Simulation summary

We ran HSE06 on the point defect Co_Pd in tetragonal Fe3PtPdNi3 (space group No. 99) (1 in 4) (remark: doubtful: it includes the strain energy of another functional's geometry) and found that its substitutional energy is 0.31 eV.
We ran r2SCAN on Cr substituting for Si in MgSiO3 post-perovskite (space group Cmcm) (1 in 12) and found that its substitutional energy is 2.20 eV.
When the point defect C_N in tetragonal YZr4N4 (space group No. 87) (1 in 16) is calculated with r2SCAN, the substitutional energy is 1.57 eV.
When the point defect P_As (4-fold site) in monoclinic SrNiAs2 (space group No. 15) (1 in 16) is calculated with r2SCAN, the substitutional energy is -0.12 eV.
We ran r²SCAN+SOC on the point defect Sr_Bi in α-Bi (1 in 32) (remark: doubtful: it includes the strain energy of another functional's geometry) and found that its substitutional energy is -1.05 eV.
When the point defect As_Se (site 2 of 4) in triclinic Hg5Zn2Se7 (space group No. 1) (1 in 14) is calculated with mBEEF (remark: doubtful: it includes the strain energy of another functional's geometry), the substitutional energy is 1.23 eV.
We ran LDA on the point defect Ge_Al in monoclinic H6AlO4I (space group No. 15) (1 in 4) (remark: doubtful: it includes the strain energy of another functional's geometry) and found that its substitutional energy is 6.20 eV.
When the point defect Cu_Mg in tetragonal MgTiZn (space group No. 129) (1 in 8) is calculated with HSE06, the substitutional energy is -0.07 eV.
When the point defect Pb_Sn in trigonal HfSnTe4 (space group No. 156) (1 in 4) is calculated with r²SCAN+rVV10 (remark: doubtful: it includes the strain energy of another functional's geometry), the substitutional energy is 0.52 eV.
When Ni substituting for Ir (next to 6 Ir, 4 Mg and 4 Zr) in MgZr2Ir3 (space group P4/mmm) (1 in 12) is calculated with HSE06, the substitutional energy is 1.16 eV.
We ran LDA on the point defect Sn_Al in tetragonal ordered AgGa0.5Al0.5Se2 (space group No. 82) (1 in 4) (remark: doubtful: it includes the strain energy of another functional's geometry) and found that its substitutional energy is 1.98 eV.
When the point defect As_Se in orthorhombic TaW3S6Se2 (space group No. 25) (1 in 4) is calculated with LDA (remark: doubtful: it includes the strain energy of another functional's geometry), the substitutional energy is 1.60 eV.
We ran TM on Bi substituting for Sb (site 1 of 4) in Al6NAsSb4 (space group C2) (1 in 16) (remark: doubtful: it includes the strain energy of another functional's geometry) and found that its substitutional energy is 0.69 eV.
When the point defect B_Si (site 2 of 4) in tetragonal CSi7 (space group No. 115) (1 in 28) is calculated with r2SCAN, the substitutional energy is 1.60 eV.
We ran HSE06 on Mo substituting for Ta in TiTaCo2Al4 (space group Pmm2) (1 in 4) and found that its substitutional energy is -0.14 eV.
When Cl substituting for Se (site 1 of 4) in Pt5Se8Te2 (space group P-1) (1 in 16) is calculated with rVV10, the substitutional energy is 0.08 eV.
When the point defect Pb_In (site 2 of 3) in monoclinic InTe (space group No. 12) (1 in 18) is calculated with HSE06+D3(BJ) (remark: doubtful), the substitutional energy is 1.03 eV.
We ran SCAN on the point defect Bi_Sb (site 4 of 6) in monoclinic In5GaSb6 (space group No. 8) (1 in 18) (remark: doubtful: it includes the strain energy of another functional's geometry) and found that its substitutional energy is 0.25 eV.
We ran r2SCAN on the point defect Y_Hf in tetragonal Co2HfSi2 (space group No. 139) (1 in 5) and found that its substitutional energy is -0.22 eV.
When substitutional vanadium on the molybdenum site in Chevrel-phase Mo3S4 (1 in 12) is calculated with r²SCAN+rVV10 (remark: doubtful: it includes the strain energy of another functional's geometry), the substitutional energy is -0.72 eV.
When the point defect Sc_Ga in SC16 GaAs (1 in 16) is calculated with r²SCAN-L (remark: doubtful: it includes the strain energy of another functional's geometry), the substitutional energy is -1.13 eV.
When the point defect Te_B in AlB2-type TaB2 (space group No. 191) (1 in 16) is calculated with r2SCAN, the substitutional energy is 10.83 eV.
We ran HSE06 on the point defect Hf_Co in cubic Laves phase NbCo2 (1 in 16) (remark: doubtful: it includes the strain energy of another functional's geometry) and found that its substitutional energy is -0.30 eV.
When the point defect Ga_Sn (site 2 of 2) in tetragonal CaLaRu2Sn2 (space group No. 99) (1 in 8) is calculated with SCAN (remark: doubtful: it includes the strain energy of another functional's geometry), the substitutional energy is 0.09 eV.